{"compound": "orthorhombic KCoCl₃", "space_group": "Pnma", "method": "r2SCAN+U", "heat of formation [eV atom⁻¹]": -1.5}
{"compound": "tetragonal NaTlMnI₄", "space_group": "I-4", "method": "r2SCAN", "heat of formation [eV atom⁻¹]": -0.9}